| Compound | Space group | Functional | Remark | ΔE<sub>f</sub> [eV/atom] |
|---|---|---|---|---|
| Cu1 Mn1 P2 Sr1 | No. 119 | PBEsol | not the ground state | -0.67 |